Relaxed structures from a DFT study of Zr on Si's site at the 90° Shockley partial in Si (Fd-3m)

They can include metastable forms and reference structures, such as a clean host or a free molecule. Learned potentials proposed many of the starting structures, and made any amorphous part.

The defect in the dipole's cell (Si575Zr), relaxed in r2SCAN:
576
Lattice="18.8602 -18.9094 0.0129 21.0645 18.9094 -0.0214 0 0 15.3992" pbc="T T T"
Si 19.646 -16.149 0.018
Si 21.832 -15.346 0.018
Si 15.068 -13.005 0.01
Si 21.739 -12.989 0.013
Si 17.29 -12.205 0.014
Si 23.923 -12.159 0.012
Si 10.545 -9.876 0.011
Si 17.262 -9.839 0.011
Si 23.899 -9.817 0.009
Si 19.488 -9.053 0.011
Si 19.52 -6.692 0.011
Si 26.129 -6.697 0.002
Si 8.26 -5.884 0.007
Si 15.069 -5.9 0.004
Si 21.748 -5.901 0.009
Si 28.341 -5.932 0.025
Si 34.849 -3.684 0.013
Si 28.389 -3.588 0.037
Si 15.167 -3.533 0.004
Si 21.852 -3.542 0.01
Si 3.684 -2.754 0.019
Si 17.441 -2.759 0.005
Si 24.086 -2.749 0.004
Si 17.734 -0.409 0.013
Si 1.088 0.397 0.031
Si 19.972 0.395 -0.005
Si 20.243 2.745 0.005
Si 26.915 2.712 0.001
Si 34.05 2.68 0.017
Si 7.338 2.792 0.001
Si 13.737 2.894 0.017
Si 22.487 3.546 0.006
Si 36.247 3.539 0.016
Si 15.946 3.603 0.007
Si 16.011 5.938 0.01
Si 22.606 5.904 0.003
Si 29.334 5.871 0.033
Si 31.605 6.628 -0.01
Si 18.222 6.704 0.003
Si 24.849 6.685 0.005
Si 18.249 9.049 0.007
Si 11.642 9.063 -0.007
Si 24.887 9.05 0.001
Si 13.848 9.824 0.025
Si 20.455 9.846 -0.001
Si 27.122 9.835 0.011
Si 20.426 12.201 -0.002
Si 27.101 12.209 -0.001
Si 16.039 12.902 0.003
Si 22.633 12.995 -0.005
Si 22.542 15.354 -0.006
Si 18.128 16.122 -0.003
Si 3.353 -0.396 0.081
Si 7.631 0.429 0.07
Si 13.832 12.156 0.06
Si 30.611 -2.898 0.184
Si 29.154 3.505 0.201
Si 13.346 0.611 0.263
Si 31.176 -0.681 0.721
Si 11.132 0.616 1.255
Si 33.38 -0.642 1.689
Si 11.72 -3.426 1.804
Si 10.573 2.868 1.758
Si 16.346 -16.149 1.949
Si 18.54 -15.343 1.948
Si 18.424 -12.987 1.937
Si 25.023 -12.957 1.923
Si 13.895 -12.26 1.933
Si 20.631 -12.195 1.936
Si 13.891 -9.867 1.926
Si 20.599 -9.84 1.933
Si 27.186 -9.817 1.908
Si 16.132 -9.066 1.937
Si 29.404 -9.095 1.929
Si 9.429 -9.043 1.938
Si 22.807 -9.039 1.935
Si 29.403 -6.776 1.937
Si 16.166 -6.689 1.94
Si 22.837 -6.689 1.933
Si 9.436 -6.638 1.927
Si 18.414 -5.909 1.937
Si 25.052 -5.906 1.928
Si 11.687 -5.825 1.867
Si 25.144 -3.553 1.929
Si 4.836 -3.531 1.948
Si 18.517 -3.546 1.941
Si 33.769 -2.933 1.939
Si 20.768 -2.754 1.932
Si 14.057 -2.703 1.908
Si 21.037 -0.402 1.916
Si 27.614 -0.426 1.887
Si 23.304 0.392 1.871
Si 37.729 0.4 1.927
Si 23.568 2.744 1.935
Si 4.077 2.763 1.933
Si 16.956 2.753 1.937
Si 32.729 3.375 1.914
Si 19.18 3.543 1.934
Si 25.84 3.504 1.943
Si 6.227 3.611 1.905
Si 12.705 3.73 1.921
Si 32.719 5.792 1.913
Si 19.29 5.897 1.93
Si 25.971 5.879 1.922
Si 12.73 6.037 1.932
Si 14.945 6.738 1.935
Si 21.513 6.697 1.928
Si 8.341 6.77 1.863
Si 14.952 9.065 1.948
Si 21.552 9.057 1.927
Si 28.255 9.052 1.944
Si 17.156 9.831 1.936
Si 23.776 9.85 1.925
Si 17.13 12.168 1.941
Si 23.756 12.214 1.923
Si 19.316 12.982 1.926
Si 25.979 13.014 1.924
Si 19.226 15.332 1.923
Si 21.408 16.142 1.919
Si 21.096 18.5 1.931
Si 31.603 -6.034 2.033
Si 27.362 -2.783 1.961
Si 7.06 -2.705 1.955
Si 14.526 -0.375 2.01
Si 4.483 0.417 2
Si 16.744 0.399 1.962
Si 30.364 2.653 2.045
Si 28.231 6.662 1.968
Si 31.593 -3.716 2.114
Si 6.795 -0.338 2.106
Si 29.813 0.341 2.315
Si 11.232 -0.342 3.462
Si 34.269 0.329 3.693
Si 9.467 3.686 3.694
Si 26.09 -9.066 3.841
Si 12.775 -9.035 3.843
Si 12.792 -6.635 3.823
Si 10.66 -2.649 3.752
Si 24.294 -0.403 3.825
Si 36.58 -0.422 3.792
Si 1.113 0.407 3.85
Si 26.513 0.373 3.778
Si 33.984 2.697 3.818
Si 13.674 2.782 3.827
Si 36.211 3.527 3.831
Si 22.617 5.907 3.848
Si 9.448 6.01 3.765
Si 31.606 6.63 3.847
Si 24.863 6.692 3.844
Si 24.904 9.068 3.845
Si 27.143 12.265 3.847
Si 22.622 12.988 3.846
Si 22.526 15.343 3.843
Si 18.118 16.14 3.843
Si 19.657 -16.144 3.873
Si 21.84 -15.339 3.872
Si 15.063 -13.015 3.854
Si 21.735 -12.989 3.862
Si 17.287 -12.216 3.859
Si 23.927 -12.191 3.858
Si 10.546 -9.874 3.858
Si 17.262 -9.85 3.857
Si 23.892 -9.848 3.856
Si 19.488 -9.061 3.858
Si 19.522 -6.701 3.857
Si 26.096 -6.738 3.852
Si 28.311 -6.036 3.858
Si 15.054 -5.873 3.863
Si 21.747 -5.904 3.857
Si 8.324 -5.803 3.861
Si 28.336 -3.729 3.868
Si 34.832 -3.628 3.893
Si 15.127 -3.496 3.869
Si 21.85 -3.55 3.853
Si 8.313 -3.388 3.852
Si 3.66 -2.761 3.864
Si 24.077 -2.757 3.85
Si 17.42 -2.746 3.867
Si 3.342 -0.402 3.871
Si 17.717 -0.397 3.923
Si 13.427 0.424 3.901
Si 19.987 0.393 3.875
Si 20.246 2.745 3.861
Si 26.971 2.704 3.87
Si 7.295 2.895 3.856
Si 22.487 3.544 3.857
Si 15.888 3.553 3.855
Si 29.35 5.826 3.907
Si 15.985 5.905 3.86
Si 18.202 6.681 3.854
Si 11.639 6.774 3.854
Si 18.237 9.028 3.855
Si 11.637 9.094 3.862
Si 13.858 9.807 3.885
Si 20.442 9.837 3.852
Si 27.141 9.877 3.857
Si 13.849 12.126 3.923
Si 20.417 12.192 3.851
Si 16.028 12.941 3.87
Si 30.472 -2.871 4.033
Si 29.318 3.425 3.989
Si 7.706 0.605 4.122
Si 29.913 -0.616 4.528
Si 9.908 0.609 5.124
Si 27.697 -0.609 5.525
Si 10.441 2.853 5.628
Si 11.71 -3.437 5.737
Si 33.42 -0.435 5.723
Si 37.706 0.394 5.709
Si 8.356 6.752 5.715
Si 21.111 18.511 5.745
Si 16.3 -16.157 5.784
Si 18.509 -15.356 5.791
Si 18.413 -12.998 5.788
Si 25.023 -12.94 5.796
Si 13.94 -12.21 5.78
Si 20.622 -12.206 5.788
Si 20.588 -9.851 5.786
Si 13.914 -9.833 5.768
Si 27.195 -9.824 5.762
Si 22.796 -9.057 5.781
Si 29.4 -9.061 5.797
Si 9.428 -9.049 5.785
Si 16.15 -9.05 5.78
Si 16.181 -6.683 5.777
Si 22.819 -6.711 5.783
Si 29.4 -6.739 5.807
Si 9.434 -6.647 5.783
Si 31.605 -6 5.85
Si 18.426 -5.907 5.781
Si 25.03 -5.94 5.778
Si 11.681 -5.834 5.761
Si 25.093 -3.604 5.78
Si 4.821 -3.541 5.779
Si 18.533 -3.548 5.78
Si 27.303 -2.891 5.772
Si 20.783 -2.753 5.78
Si 33.711 -2.799 5.788
Si 7.032 -2.707 5.77
Si 14.017 -2.698 5.817
Si 21.063 -0.403 5.791
Si 4.326 0.411 5.822
Si 16.581 0.403 5.846
Si 23.302 0.403 5.773
Si 16.932 2.747 5.784
Si 4.088 2.775 5.782
Si 23.584 2.754 5.777
Si 19.16 3.535 5.774
Si 25.859 3.53 5.773
Si 32.859 3.504 5.779
Si 6.241 3.634 5.8
Si 12.653 3.585 5.755
Si 12.698 5.93 5.765
Si 19.286 5.891 5.776
Si 25.964 5.898 5.774
Si 32.782 5.878 5.769
Si 14.911 6.692 5.788
Si 21.51 6.692 5.771
Si 28.221 6.673 5.799
Si 14.936 9.031 5.807
Si 21.55 9.051 5.772
Si 28.253 9.059 5.78
Si 17.145 9.807 5.78
Si 23.773 9.842 5.768
Si 17.127 12.148 5.779
Si 23.751 12.205 5.766
Si 19.309 12.985 5.773
Si 25.969 13.008 5.766
Si 19.223 15.342 5.77
Si 21.409 16.147 5.768
Si 31.584 -3.677 5.908
Si 6.532 -0.372 5.883
Si 14.26 -0.337 5.947
Si 30.633 2.682 5.874
Si 31.234 0.374 6.177
Si 9.815 -0.373 7.308
Si 26.78 0.339 7.543
Si 10.411 -2.681 7.595
Si 24.455 -0.408 7.642
Si 34.524 0.37 7.607
Si 9.463 3.679 7.588
Si 9.44 6.002 7.643
Si 19.652 -16.147 7.712
Si 21.837 -15.344 7.715
Si 15.071 -12.999 7.712
Si 21.74 -12.987 7.713
Si 17.293 -12.203 7.715
Si 23.924 -12.157 7.712
Si 10.548 -9.866 7.712
Si 17.262 -9.837 7.711
Si 23.901 -9.815 7.709
Si 12.784 -9.055 7.695
Si 19.488 -9.051 7.711
Si 26.108 -9.032 7.687
Si 12.814 -6.669 7.673
Si 19.521 -6.691 7.712
Si 26.131 -6.692 7.703
Si 8.261 -5.882 7.707
Si 15.07 -5.899 7.704
Si 21.75 -5.9 7.709
Si 28.344 -5.924 7.727
Si 28.391 -3.578 7.735
Si 34.816 -3.641 7.686
Si 8.189 -3.509 7.697
Si 15.167 -3.532 7.703
Si 21.856 -3.542 7.71
Si 3.685 -2.752 7.719
Si 17.441 -2.759 7.704
Si 24.091 -2.75 7.703
Si 17.734 -0.41 7.712
Si 36.734 -0.413 7.665
Si 1.093 0.399 7.728
Si 19.972 0.394 7.694
Si 20.231 2.744 7.696
Si 27.011 2.702 7.658
Si 34.013 2.705 7.713
Si 7.341 2.793 7.702
Si 13.734 2.893 7.718
Si 29.327 3.443 7.705
Si 22.469 3.548 7.686
Si 36.226 3.545 7.703
Si 15.942 3.602 7.709
Si 29.354 5.841 7.708
Si 16.01 5.936 7.711
Si 22.604 5.905 7.697
Si 31.607 6.641 7.693
Si 11.643 6.744 7.685
Si 18.221 6.702 7.702
Si 24.847 6.69 7.694
Si 18.25 9.045 7.703
Si 11.642 9.068 7.695
Si 24.885 9.055 7.695
Si 13.848 9.828 7.73
Si 20.454 9.847 7.698
Si 27.117 9.85 7.697
Si 20.427 12.202 7.696
Si 27.099 12.22 7.692
Si 16.026 12.934 7.69
Si 22.633 12.997 7.693
Si 22.544 15.355 7.691
Si 18.11 16.131 7.691
Si 3.356 -0.394 7.78
Si 7.633 0.43 7.771
Si 13.828 12.163 7.766
Si 30.605 -2.846 7.868
Si 13.345 0.611 7.963
Si 31.144 -0.601 8.373
Si 11.132 0.616 8.956
Si 33.355 -0.617 9.366
Si 11.721 -3.425 9.505
Si 10.573 2.867 9.46
Si 16.349 -16.148 9.628
Si 18.542 -15.342 9.636
Si 18.425 -12.986 9.637
Si 25.025 -12.954 9.623
Si 13.895 -12.258 9.635
Si 20.632 -12.194 9.636
Si 13.892 -9.866 9.628
Si 20.601 -9.838 9.633
Si 27.188 -9.812 9.609
Si 16.132 -9.064 9.638
Si 29.405 -9.086 9.631
Si 9.429 -9.041 9.638
Si 22.809 -9.037 9.635
Si 29.403 -6.764 9.641
Si 16.167 -6.688 9.64
Si 22.839 -6.687 9.634
Si 9.436 -6.637 9.627
Si 18.414 -5.909 9.637
Si 25.055 -5.902 9.629
Si 11.688 -5.825 9.567
Si 4.837 -3.531 9.647
Si 18.518 -3.545 9.64
Si 25.147 -3.55 9.632
Si 33.759 -2.908 9.632
Si 20.769 -2.753 9.631
Si 14.057 -2.703 9.608
Si 21.042 -0.403 9.613
Si 27.62 -0.419 9.593
Si 23.311 0.391 9.562
Si 37.729 0.401 9.609
Si 23.564 2.745 9.592
Si 4.078 2.764 9.633
Si 16.956 2.752 9.636
Si 32.727 3.382 9.631
Si 19.18 3.542 9.63
Si 25.831 3.509 9.565
Si 6.228 3.612 9.605
Si 12.705 3.73 9.623
Si 32.718 5.797 9.617
Si 19.291 5.896 9.627
Si 25.969 5.884 9.605
Si 12.73 6.037 9.632
Si 14.945 6.737 9.636
Si 21.513 6.697 9.624
Si 28.225 6.677 9.624
Si 8.342 6.774 9.563
Si 14.953 9.064 9.647
Si 21.553 9.057 9.624
Si 28.252 9.061 9.615
Si 17.157 9.831 9.625
Si 23.777 9.85 9.621
Si 17.13 12.169 9.618
Si 23.757 12.214 9.621
Si 19.316 12.983 9.621
Si 25.979 13.013 9.623
Si 19.224 15.333 9.611
Si 21.407 16.142 9.613
Si 21.095 18.501 9.622
Si 31.596 -6.001 9.731
Si 27.365 -2.775 9.663
Si 7.061 -2.705 9.655
Si 14.526 -0.375 9.709
Si 4.484 0.417 9.7
Si 16.744 0.398 9.661
Si 30.355 2.671 9.685
Si 31.579 -3.672 9.805
Si 6.796 -0.338 9.806
Si 29.812 0.368 10.027
Si 11.232 -0.343 11.162
Si 34.286 0.316 11.373
Si 9.466 3.685 11.395
Si 26.095 -9.056 11.541
Si 12.772 -9.037 11.544
Si 12.791 -6.636 11.523
Si 10.66 -2.65 11.453
Si 24.293 -0.401 11.524
Si 36.593 -0.427 11.477
Si 1.11 0.406 11.545
Si 26.508 0.382 11.475
Si 26.868 2.727 11.511
Si 34.028 2.686 11.505
Si 13.678 2.781 11.528
Si 22.501 3.542 11.537
Si 29.126 3.51 11.481
Si 36.239 3.523 11.516
Si 22.618 5.906 11.543
Si 9.448 6.01 11.464
Si 31.595 6.62 11.548
Si 24.863 6.69 11.535
Si 18.239 9.03 11.549
Si 24.905 9.065 11.541
Si 20.445 9.835 11.55
Si 27.144 9.867 11.548
Si 20.418 12.19 11.546
Si 27.145 12.257 11.544
Si 22.623 12.986 11.544
Si 22.525 15.342 11.539
Si 18.127 16.134 11.535
Si 19.653 -16.144 11.567
Si 21.837 -15.338 11.569
Si 15.063 -13.018 11.555
Si 21.737 -12.987 11.562
Si 17.286 -12.216 11.56
Si 23.929 -12.187 11.558
Si 10.542 -9.881 11.56
Si 17.263 -9.851 11.557
Si 23.896 -9.842 11.556
Si 19.488 -9.06 11.557
Si 19.522 -6.7 11.557
Si 26.104 -6.724 11.554
Si 28.321 -6.012 11.564
Si 15.053 -5.873 11.563
Si 21.747 -5.903 11.557
Si 8.323 -5.805 11.561
Si 28.35 -3.695 11.577
Si 34.852 -3.66 11.557
Si 15.127 -3.496 11.569
Si 21.85 -3.549 11.553
Si 8.312 -3.389 11.553
Si 3.659 -2.763 11.563
Si 24.076 -2.755 11.55
Si 17.42 -2.746 11.566
Si 3.34 -0.403 11.569
Si 17.719 -0.396 11.621
Si 13.428 0.424 11.601
Si 19.99 0.394 11.571
Si 20.256 2.746 11.552
Si 7.294 2.894 11.556
Si 15.894 3.551 11.557
Si 15.988 5.903 11.559
Si 29.313 5.872 11.565
Si 18.204 6.682 11.551
Si 11.639 6.774 11.553
Si 11.638 9.094 11.56
Si 13.856 9.813 11.58
Si 13.846 12.135 11.613
Si 16.036 12.919 11.551
Si 30.484 -2.821 11.745
Si 7.705 0.605 11.822
Si 29.941 -0.533 12.283
Si 9.907 0.608 12.823
Si 27.706 -0.567 13.241
Si 10.442 2.853 13.327
Si 11.71 -3.438 13.437
Si 33.583 -0.576 13.409
Si 37.707 0.389 13.407
Si 8.356 6.753 13.414
Si 21.112 18.508 13.443
Si 16.306 -16.161 13.484
Si 18.512 -15.358 13.49
Si 18.413 -12.998 13.488
Si 25.023 -12.941 13.496
Si 13.931 -12.212 13.478
Si 20.622 -12.205 13.487
Si 13.915 -9.835 13.467
Si 20.59 -9.849 13.485
Si 27.196 -9.823 13.461
Si 9.425 -9.053 13.485
Si 22.798 -9.054 13.48
Si 29.401 -9.061 13.495
Si 16.15 -9.05 13.48
Si 9.433 -6.65 13.483
Si 16.181 -6.682 13.477
Si 22.823 -6.706 13.482
Si 29.404 -6.738 13.505
Si 31.608 -5.995 13.543
Si 18.426 -5.906 13.481
Si 25.035 -5.929 13.478
Si 11.68 -5.835 13.461
Si 25.101 -3.591 13.482
Si 4.821 -3.548 13.479
Si 18.532 -3.548 13.479
Si 27.312 -2.863 13.479
Si 33.779 -2.904 13.489
Si 20.782 -2.751 13.48
Si 7.03 -2.708 13.469
Si 14.017 -2.698 13.517
Si 21.06 -0.402 13.49
Si 4.322 0.41 13.521
Si 16.584 0.404 13.545
Si 23.296 0.406 13.471
Zr 30.471 2.532 13.549
Si 16.944 2.747 13.484
Si 4.082 2.775 13.482
Si 23.573 2.758 13.476
Si 19.176 3.536 13.475
Si 25.836 3.541 13.468
Si 32.954 3.466 13.469
Si 6.237 3.633 13.5
Si 12.654 3.584 13.454
Si 12.7 5.929 13.463
Si 19.289 5.894 13.476
Si 25.955 5.904 13.474
Si 32.781 5.85 13.466
Si 14.912 6.693 13.485
Si 21.515 6.688 13.471
Si 28.211 6.672 13.496
Si 14.937 9.032 13.5
Si 21.553 9.048 13.472
Si 28.249 9.055 13.482
Si 17.148 9.803 13.476
Si 23.777 9.837 13.469
Si 17.132 12.142 13.473
Si 23.751 12.201 13.467
Si 19.313 12.98 13.471
Si 25.971 12.998 13.467
Si 19.228 15.336 13.467
Si 21.412 16.145 13.466
Si 31.602 -3.669 13.604
Si 6.529 -0.373 13.582
Si 14.262 -0.336 13.646
Si 31.486 0.186 13.938
Si 9.814 -0.374 15.008
Si 10.409 -2.682 15.294
Si 24.437 -0.406 15.345
Si 26.753 0.348 15.257
Si 34.55 0.341 15.323
Si 9.462 3.678 15.286
Si 9.439 6.001 15.341
Si 12.782 -9.058 15.393
Si 26.106 -9.036 15.386
Si 12.813 -6.672 15.372
Si 8.187 -3.51 15.396
Si 36.757 -0.423 15.377
Si 11.643 6.741 15.383
